α-Al<sub>2</sub>O<sub>3</sub>, O-Y pair (O<sub>i</sub>–Y<sub>Al</sub>), spin-1/2 center with charge -1 and roughly C1 symmetry | PBEsol on HSE06 geometries (remark: this charge is never the stable one) | net spin magnetization summed over all Al sites -0.01 electrons | net spin magnetization summed over all O sites 0.99 electrons | net spin magnetization summed over all Y sites 0.02 electrons
wurtzite AlN (space group P6<sub>3</sub>mc), Ge-Ge pair (Ge<sub>Al</sub>–Ge<sub>Al</sub>), spin-1/2 center with charge +1, near-Cs symmetry | r²SCAN on HSE06 geometries (remark: this charge is never the stable one) | net spin magnetization summed over all Al sites 0.10 electrons | net spin magnetization summed over all Ge sites 0.31 electrons | net spin magnetization summed over all N sites 0.59 electrons